Computed values

MgCo6Ge6 in P6/mmm, r2SCAN-relaxed structure | LAK | resistivity–mean free path product for transport along a, constant-λ approximation: 56.1 ×10⁻¹⁶ Ω m² | ρ₀λ product along c (constant mean free path approximation): 6.72 ×10⁻¹⁶ Ω m² | ρλ product (constant mean free path, from the direction-averaged conductivity): 16.3 ×10⁻¹⁶ Ω m²
Mo3Re2C in P4132, r2SCAN structure | r2SCAN meta-GGA | ρ₀ × λ, isotropic constant electron mean free path: 19.2 ×10⁻¹⁶ Ω m²
Y3AlC3 in Pmma, r2SCAN structure, axes b < a < c | LAK (remark: without dispersion, so weakly bound layers or chains may lie too far apart) | resistivity–mean free path product for transport along a, constant-λ approximation: 20.4 ×10⁻¹⁶ Ω m² | b-axis ρ₀λ figure of merit in the constant-mean-free-path approximation: 20.4 ×10⁻¹⁶ Ω m² | ρ₀λ product along c (constant mean free path approximation): 43.7 ×10⁻¹⁶ Ω m² | ρλ product (constant mean free path, from the direction-averaged conductivity): 24.8 ×10⁻¹⁶ Ω m²
BaIr2B2 in I4/mmm, r2SCAN-relaxed structure | r2SCAN meta-GGA | resistivity–mean free path product for transport along a, constant-λ approximation: 23.1 ×10⁻¹⁶ Ω m² | ρ₀λ product along c (constant mean free path approximation): 42.5 ×10⁻¹⁶ Ω m² | ρλ product (constant mean free path, from the direction-averaged conductivity): 27.3 ×10⁻¹⁶ Ω m²
C15 Laves phase BaPd2, r2SCAN-relaxed structure | r²SCAN + spin-orbit coupling | ρ₀ × λ, isotropic constant electron mean free path: 58.1 ×10⁻¹⁶ Ω m²
A15 V3Co, r2SCAN-relaxed structure | LAK | ρ₀ × λ, isotropic constant electron mean free path: 14.9 ×10⁻¹⁶ Ω m²
ScRu2 in P63/mmc, r2SCAN-relaxed structure | r2SCAN meta-GGA | resistivity–mean free path product for transport along a, constant-λ approximation: 13.8 ×10⁻¹⁶ Ω m² | ρ₀λ product along c (constant mean free path approximation): 6.60 ×10⁻¹⁶ Ω m² | ρλ product (constant mean free path, from the direction-averaged conductivity): 10.1 ×10⁻¹⁶ Ω m²
TiGeSb in P4/nmm, r2SCAN-relaxed structure | r²SCAN + spin-orbit coupling | resistivity–mean free path product for transport along a, constant-λ approximation: 13.0 ×10⁻¹⁶ Ω m² | ρ₀λ product along c (constant mean free path approximation): 47.5 ×10⁻¹⁶ Ω m² | ρλ product (constant mean free path, from the direction-averaged conductivity): 17.1 ×10⁻¹⁶ Ω m²
Ca6Cu2Sn7 in C2/m, r2SCAN-relaxed structure, b < c < a | r2SCAN meta-GGA | ρλ product (constant mean free path, from the direction-averaged conductivity): 29.6 ×10⁻¹⁶ Ω m²
orthorhombic Y3Ge5, crystal structure from r2SCAN, cell edges a, c, b in order of increasing length | LAK | resistivity–mean free path product for transport along a, constant-λ approximation: 34.0 ×10⁻¹⁶ Ω m² | b-axis ρ₀λ figure of merit in the constant-mean-free-path approximation: 19.2 ×10⁻¹⁶ Ω m² | ρ₀λ product along c (constant mean free path approximation): 56.5 ×10⁻¹⁶ Ω m² | ρλ product (constant mean free path, from the direction-averaged conductivity): 30.3 ×10⁻¹⁶ Ω m²
full-Heusler ScNi2In | r²SCAN + spin-orbit coupling (remark: not checked against measurements) | ρ₀ × λ, isotropic constant electron mean free path: 9.21 ×10⁻¹⁶ Ω m²
Hf2PbC MAX phase | RPBE (remark: not checked against measurements) | resistivity–mean free path product for transport along a, constant-λ approximation: 10.1 ×10⁻¹⁶ Ω m² | ρ₀λ product along c (constant mean free path approximation): 45.2 ×10⁻¹⁶ Ω m² | ρλ averaged over directions at constant λ: 13.6 ×10⁻¹⁶ Ω m²
B32 LiZn | LAK (remark: not checked against measurements) | ρ₀ × λ, isotropic constant electron mean free path: 8.42 ×10⁻¹⁶ Ω m²
tetragonal Ta5Si3, r2SCAN-relaxed structure | HSE06 hybrid DFT | resistivity–mean free path product for transport along a, constant-λ approximation: 17.6 ×10⁻¹⁶ Ω m² | ρ₀λ product along c (constant mean free path approximation): 16.6 ×10⁻¹⁶ Ω m² | ρλ product (constant mean free path, from the direction-averaged conductivity): 17.3 ×10⁻¹⁶ Ω m²
LuNi2 Laves phase, r2SCAN-relaxed structure | LAK | ρ₀ × λ, isotropic constant electron mean free path: 13.9 ×10⁻¹⁶ Ω m²
shandite-type Rh3In2S2, r2SCAN-relaxed structure | HSE06 hybrid DFT | resistivity–mean free path product for transport along a, constant-λ approximation: 20.7 ×10⁻¹⁶ Ω m² | ρ₀λ product along c (constant mean free path approximation): 21.6 ×10⁻¹⁶ Ω m² | ρλ product (constant mean free path, from the direction-averaged conductivity): 21.0 ×10⁻¹⁶ Ω m²
fluorite-type PtAl2 in Fm-3m, r2SCAN-relaxed structure | HSE06 hybrid DFT | ρ₀ × λ, isotropic constant electron mean free path: 8.14 ×10⁻¹⁶ Ω m²
Zr5Al3C in P63/mcm, r2SCAN-relaxed structure | LAK | resistivity–mean free path product for transport along a, constant-λ approximation: 44.0 ×10⁻¹⁶ Ω m² | ρ₀λ product along c (constant mean free path approximation): 7.10 ×10⁻¹⁶ Ω m² | ρλ product (constant mean free path, from the direction-averaged conductivity): 16.1 ×10⁻¹⁶ Ω m²
HfRh3B in Pm-3m, r2SCAN structure | LAK (remark: its Fermi surface is small, so slight doping could change this greatly; it has a gap, or nearly one, in some functional, so may be no metal) | ρ₀ × λ, isotropic constant electron mean free path: 735 ×10⁻¹⁶ Ω m²
HfBi2 in Pnnm, after r2SCAN structural relaxation, unit cell with c < a < b | r²SCAN + spin-orbit coupling (remark: without dispersion, so weakly bound layers or chains may lie too far apart) | resistivity–mean free path product for transport along a, constant-λ approximation: 151 ×10⁻¹⁶ Ω m² | b-axis ρ₀λ figure of merit in the constant-mean-free-path approximation: 70.1 ×10⁻¹⁶ Ω m² | ρ₀λ product along c (constant mean free path approximation): 71.9 ×10⁻¹⁶ Ω m² | ρλ product (constant mean free path, from the direction-averaged conductivity): 86.3 ×10⁻¹⁶ Ω m²
eta-MgZn2 in P63/mmc, r2SCAN structure | HSE06 hybrid DFT | resistivity–mean free path product for transport along a, constant-λ approximation: 16.0 ×10⁻¹⁶ Ω m² | ρ₀λ product along c (constant mean free path approximation): 16.5 ×10⁻¹⁶ Ω m² | ρλ product (constant mean free path, from the direction-averaged conductivity): 16.2 ×10⁻¹⁶ Ω m²
Rh2Si in Pnma, structure optimized with r2SCAN, axes chosen so that c > a > b | r²SCAN + spin-orbit coupling | resistivity–mean free path product for transport along a, constant-λ approximation: 16.4 ×10⁻¹⁶ Ω m² | b-axis ρ₀λ figure of merit in the constant-mean-free-path approximation: 16.4 ×10⁻¹⁶ Ω m² | ρ₀λ product along c (constant mean free path approximation): 12.6 ×10⁻¹⁶ Ω m² | ρλ product (constant mean free path, from the direction-averaged conductivity): 14.9 ×10⁻¹⁶ Ω m²
SrAu5 in P6/mmm, r2SCAN structure | r²SCAN + spin-orbit coupling | resistivity–mean free path product for transport along a, constant-λ approximation: 19.8 ×10⁻¹⁶ Ω m² | ρ₀λ product along c (constant mean free path approximation): 9.47 ×10⁻¹⁶ Ω m² | ρλ product (constant mean free path, from the direction-averaged conductivity): 14.5 ×10⁻¹⁶ Ω m²
B19 AuCd, structure optimized with r2SCAN, axes chosen so that c > a > b | DFT (PBEsol) | resistivity–mean free path product for transport along a, constant-λ approximation: 8.91 ×10⁻¹⁶ Ω m² | b-axis ρ₀λ figure of merit in the constant-mean-free-path approximation: 9.40 ×10⁻¹⁶ Ω m² | ρ₀λ product along c (constant mean free path approximation): 9.71 ×10⁻¹⁶ Ω m² | ρλ product (constant mean free path, from the direction-averaged conductivity): 9.32 ×10⁻¹⁶ Ω m²